At the PBEsol level, BaAsBr (space group Cc) shows an average nearest-neighbor distance around As (CN = 2) of 2.748 Å.